r²SCAN predicts that an ordered Ba$_{2.5}$Ca$_{0.5}$Mg$_{2}$(101) slab (P4/mmm) (4.2 Å film) has a vacuum work function of 2.62 eV.